Simulation summary

## P-4m2 phase of Si₃Ge with tellurium substituted for 3.12% of its germanium atoms (3.8×10²⁰ dopants per cm³), long-range-ordered alloy, regularly spaced neutral dopants, constrained to the pristine r2SCAN cell, no SO coupling
TASK on r2SCAN geometries results
remark: the same calculation in HSE06 missed its lab check; the sampled k-points may miss some valleys
Fermi level above the valence band edge: 1.061 eV

## a Si vacancy near the interface of pseudomorphic Si0.75Ge0.25 on Si(001), 3.4 Å into the Si from interface 1
r2SCAN results
remark: one site in one model; shallow levels aren't counted; a nearby site is lower; a lower state of another sort isn't counted
stable charge with the Fermi level at the VBM of Si0.75Ge0.25: 0.00 e
stable charge with the Fermi level at the CBM of Si0.75Ge0.25: -2 e

## initially bare cubic TaN(100), then modified (added Cl: 10.4 per nm²), recoil ejection of Cl from the surface, kick along the outward normal to the Cl atom, which has 1 Cl-Ta bond to the surface and is outermost, 0.77 nm² cell at 0 K, one trajectory after a recoil of 5.141 eV
r2SCAN molecular dynamics results
gain in potential energy (at 9.92 fs): 0.49 eV
gain in potential energy (at 21.26 fs): 1.52 eV
gain in potential energy (at 34.33 fs): 2.42 eV
gain in potential energy (at 49.64 fs): 3.07 eV
gain in potential energy (at 66.46 fs): 3.40 eV
gain in potential energy (at 88.92 fs): 3.54 eV

## the gas-phase silylation MoCp2Cl2 + SiH4 → Mo(SiH3)CpCl2 + CpH
transition-state theory with Eckart tunneling on ωB97M-V//ωB97X-D3(BJ) results
remark: not checked against measurements; needs a change of spin, so may be far slower; another path, which needs no crossing of spins, may set the rate
log10 of the rate constant in cm³ molecule⁻¹ s⁻¹ (100 °C, triplet path, high-pressure limit): -39.9
log10 of the rate constant in cm³ molecule⁻¹ s⁻¹ (200 °C, triplet path, high-pressure limit): -34.1
log10 of the rate constant in cm³ molecule⁻¹ s⁻¹ (300 °C, triplet path, high-pressure limit): -30.4
log10 of the rate constant in cm³ molecule⁻¹ s⁻¹ (400 °C, triplet path, high-pressure limit): -27.7

## densified amorphous SiO2, one HF molecule, at one cell's bottleneck, in a ring of 9 Si and 9 O atoms, centred 1.9 Å from the nearest atom of the undisturbed glass, closest contact H to O 1.55 Å
r2SCAN on r2SCAN+rVV10 geometries results
remark: not checked against measurements; the glass is a bond-switching model; a lower path may be missing
barrier to permeation (highest point of the easiest path through the glass, relative to the free gas): 0.70 eV
barrier to diffusion (highest point of the easiest path through the glass, relative to the lowest site): 0.99 eV

## HfZrO4 (Pc), La on Zr's site next to Ta on Hf's site, polar orthorhombic phase, Hf and Zr in alternate (001) planes, charge +1, spin 1/2, about C1 symmetry, nucleus: Hf with 7 O at 2.02 to 2.28 Å, 4.02 Å from the atom with the most spin
r2SCAN on HSE06 geometries results
remark: a lower, rearranged state exists
net spin on the atom (in its Voronoi cell): 0.007 electrons

## surface-bound AlHF₂ on aluminum-terminated NiAl(100)
rev-vdW-DF2 results
remark: this method missed its lab check
adsorption energy (negative if bound): -2.51 eV
formation energy (against Al(s), HF(g) and H2(g)): -4.71 eV

## Al(CH₃)₃* → Al(CH₃)₂* + CH₃* on Mo(321) with 7.2 CH₃/nm² preadsorbed, A = 1.11 nm²
rev-vdW-DF2 results
remark: this method missed its lab check on clean surfaces' barriers; it may split as it lands; the saddle has no imaginary mode on a rigid slab; the layer rearranges into a higher form than its reference, and a lower one may exist; the search may have missed a lower arrangement of the layer
activation barrier from the adsorbed reactant: 0.79 eV

## bare Cu(111), surface Cu atom (bonded to 9 Cu, and to Si of the adsorbate; level with the adsorbate-free surface's top heavy atom) beside reacted SiH2Br2 (split into BrH2Si (on Cu) and Br (on Cu)), coverage 1.14 per nm²
PBEsol ΔSCF on r2SCAN+rVV10 geometries results
remark: its lab check passed, but had no case like this; other products may be lower
core-level Cu 2p3/2 binding energy (from the Fermi level, calibrated to one measured line): 933.07 eV
core-level Cu 2p3/2 binding-energy shift (relative to the substrate's own line): 0.26 eV

## amorphous InZnO_x (In/Zn = 5/1), In atom (bonded to 5 O at 2.05 to 2.30 Å), melt-quench model no. 6, without defects
r2SCAN with semicore states results
remark: such values missed their lab check, which had only other elements; a learned potential made the glass
quadrupole coupling C_Q of ¹¹⁵In: -258 MHz

## orthorhombic Si₂N₂O (Cmc2₁, no. 36), sinoite structure, axes c < b < a, uniaxial tension along [001], other stresses relaxed
r2SCAN results
volume change (at 15% tensile strain): 11.0 %
volume change (at 17.5% tensile strain): 12.5 %
volume change (at 20% tensile strain): 14.2 %
volume change (at 22.5% tensile strain): 15.5 %
volume change (at 25% tensile strain): 17.3 %

## zinc-blende ZnS, interstitial gold diffusion, path: the lowest for long-range travel, charge +1
HSE06 results
remark: not checked against measurements
lowest principal value of the saddle's elastic dipole less the ground state's orientation average (positive if it expands the crystal): -6.5 eV
middle principal value of the saddle's elastic dipole less the ground state's orientation average (positive if it expands the crystal): -3.3 eV
highest principal value of the saddle's elastic dipole less the ground state's orientation average (positive if it expands the crystal): 2.6 eV

## amorphous Al2O3 on amorphous In3GaZn2O8, O atom (bonded to 1 H at 0.99 Å and 2 Al at 1.79 to 1.86 Å; bonded to the added H; 0.4 Å into the amorphous In3GaZn2O8 from the interface) at C on O's site with added H (charge +7; 0.6 Å into the amorphous In3GaZn2O8 from the interface) in a stack
PBEsol ΔSCF on HSE06 geometries results
remark: atoms' shifts narrowly missed their lab check; one small model of the interface; includes a wider rearrangement of the stack; an unsure alignment; atoms move off their sites
core-level O 1s binding-energy shift (relative to the mean line inside the amorphous In3GaZn2O8 without the defect): 2.77 eV
initial-state part of the O 1s shift (relative to the mean line inside the amorphous In3GaZn2O8 without the defect): 1.05 eV
final-state (screening) part of the O 1s shift (relative to the mean line inside the amorphous In3GaZn2O8 without the defect): 1.72 eV

## a Si dangling bond (backed by three N) with As in place of the Si near the interface of Si3N4 on the polar faces of GaN, 1.0 Å into the amorphous Si3N4 from interface 2, the N face, (000-1), of GaN against Si3N4
HSE06 results
remark: one site in one model
net spin moment (charge state 0): 0.00 μB
length of the As atom's shortest bond, to N (charge state 0): 1.896 Å
intrinsic atomic orbital (IAO) charge of the As atom (charge state 0): 1.02 e

## Rh(C2H4)2Cp adsorbed on Rh(211) precovered with 7.9 NH per nm², A = 1.78 nm²
RPBE//rev-vdW-DF2 results
remark: the same calculation in rev-vdW-DF2 missed its lab check on clean surfaces
formation energy (against Rh(C2H4)2Cp(g)): 0.30 eV

## amorphous InZnO_x (In/Zn = 1/5), O atom (bonded to 4 Zn at 1.96 to 2.04 Å) (the lower in coupling of 2 such), melt-quench model no. 5, without defects
r2SCAN with semicore states results
remark: such values missed their lab check; a learned potential made the glass; the sign means little, as η is near 1
quadrupole coupling C_Q of ¹⁷O: -2.55 MHz